At the r2SCAN level, H in an interstitial position (H_i) in cubic BAs [F-43m, #216] (N↑ − N↓ equivalent to 0 μB at q = +1 and 1 μB at q = 0) (remark: this method missed its lab check) shows a transition level above valence band (+1/0) of 0.34 eV and a transition level below conduction band (+1/0) of 1.04 eV.
According to r2SCAN, the Sc–vacancy complex (Sc_Al–V_Al) in wurtzite AlN (N↑ − N↓ equivalent to 3 μB at q = 0 and 2 μB at q = -1) (remark: the spin is unsure; this method missed its lab check) has a transition level above valence band (0/-1) of 1.29 eV and a transition level below conduction band (0/-1) of 3.62 eV.
At the G₀W₀@r2SCAN + r2SCAN relaxation energies level, a Mn-for-Nb substitution (Mn_Nb) in trigonal NbLiO3 (remark: less sure for a partly filled d or f shell; a charge may not be stable; the host's gap is unsure; a doubtful quasiparticle; not converged with the cell's size; not checked against measurements) shows a transition level above valence band (+2/+1) of 1.07 eV.
According to HSE06, Mg on Zr's site next to Sc on Zr's site in monoclinic ZrO2 [P21/c] (in its lowest form at each charge) (remark: the pair may not be bound; its two charges lie on unlike sites or axes; not checked against measurements) has a transition level above valence band (-1/-3) of 1.67 eV, a pressure coefficient of the transition level's height above the valence band (-1/-3) of 9 meV/GPa and a pressure coefficient of the transition level's depth below the conduction band (-1/-3) of -13 meV/GPa.
According to HISS, the S–N complex (S_C–N_i) in 4H-SiC [P63mc, #186] (hexagonal C site, spin moment 1 μB in charge state 0 and 0 μB in charge state -1, metastable in charge state 0) (remark: one charge is never the lowest (negative U); this method missed its lab check) has a transition level above valence band (0/-1) of 1.71 eV and a transition level below conduction band (0/-1) of 1.97 eV.
According to rev-vdW-DF2, ZrNCl (β form, freestanding monolayer) with P in place of one N atom (remark: such values missed their lab check) has a transition level above valence band (+2/0) of 0.70 eV, a transition level below conduction band (+2/0) of 1.21 eV and a transition level relative to the vacuum level (+2/0) of -6.18 eV.
At the HISS level, interstitial Al in alpha-Al2O3 [R-3c] (net spin 0 μB at charge -1 and 1 μB at charge -2, in a metastable form at charge -1) (remark: this method missed its lab check) shows a transition level above valence band (-1/-2) of 8.15 eV and a transition level below conduction band (-1/-2) of 1.30 eV.
At the r2SCAN+rVV10+SOC level, free-standing 2H-WS2 monolayer with Mg at the S site (remark: such values missed their lab check) shows a transition level above valence band (+2/+1) of -0.77 eV, a transition level below conduction band (+2/+1) of 2.48 eV, a transition level relative to the vacuum level (+2/+1) of -6.49 eV, a transition level above valence band (+1/0) of 0.34 eV, a transition level below conduction band (+1/0) of 1.38 eV and a transition level relative to the vacuum level (+1/0) of -5.39 eV.
According to DD-r2SCAN, the Te–vacancy complex (Te_As–V_As) in B3 AlAs (lowest-energy configuration for each charge state) (remark: the pair may not be bound; not checked against measurements) has a transition level above valence band (+2/0) of 1.03 eV, a pressure coefficient of the transition level's height above the valence band (+2/0) of -49 meV/GPa and a pressure coefficient of the transition level's depth below the conduction band (+2/0) of 30 meV/GPa.
At the DD-r2SCAN level, a Sn-for-P substitution (Sn_P) in zinc-blende GaP (lowest-energy configuration for each charge state) (remark: not checked against measurements) shows a transition level above valence band (0/-1) of 0.58 eV, a pressure coefficient of the transition level's height above the valence band (0/-1) of -1 meV/GPa and a pressure coefficient of the transition level's depth below the conduction band (0/-1) of -17 meV/GPa.
According to r2SCAN, S on a lattice site (S_C) in C [Fd-3m, #227] (N↑ − N↓ equivalent to 1 μB at q = +1 and 0 μB at q = 0) (remark: this method missed its lab check) has a transition level above valence band (+1/0) of 3.29 eV and a transition level below conduction band (+1/0) of 1.07 eV.
According to r2SCAN with HSE06 band edges, Cu in an interstitial position (Cu_i) in sphalerite (ZnS) (remark: a lower state may be missing; less sure for a partly filled d or f shell; a charge may not be stable; the host's gap may be too narrow) has a transition level above valence band (+1/-1) of 3.32 eV and a transition level below conduction band (+1/-1) of 0.06 eV.
According to HISS, a vacancy of Y in cubic Y2O3 [Ia-3] (on the Y site with 6 O neighbours at a mean 2.28 Å, net spin 1 μB at charge 0 and 0 μB at charge -1) (remark: one charge is never the lowest (negative U); this method missed its lab check) has a transition level above valence band (0/-1) of 2.55 eV and a transition level below conduction band (0/-1) of 3.87 eV.
According to r2SCAN with HSE06 band edges, a Cr-for-Ce substitution (Cr_Ce) in ceria (CeO2) (remark: a charge may not be stable; less sure for a partly filled d or f shell; r2SCAN misplaces the host's 4f levels; the host's gap may be too narrow; this method missed its lab check) has a transition level above valence band (+2/0) of 1.97 eV and a transition level below conduction band (+2/0) of 1.66 eV.
According to dielectric-dependent range-separated hybrid r2SCAN, Co_Mo–H_ad complex in free-standing monolayer 2H-MoS2 (remark: such values missed their lab check) has a transition level above valence band (0/-1) of 1.82 eV, a transition level below conduction band (0/-1) of 0.93 eV, a transition level relative to the vacuum level (0/-1) of -4.84 eV, a transition level above valence band (-1/-2) of 2.80 eV, a transition level below conduction band (-1/-2) of -0.05 eV and a transition level relative to the vacuum level (-1/-2) of -3.86 eV.
According to HISS, C on O's site in MgO [Fm-3m] (net spin 0 μB at charge +4 and 1 μB at charge +3) (remark: it has rearranged away from the named sites; one charge is never the lowest (negative U); an unsure charge correction; this method missed its lab check) has a transition level above valence band (+4/+3) of 2.77 eV and a transition level below conduction band (+4/+3) of 5.04 eV.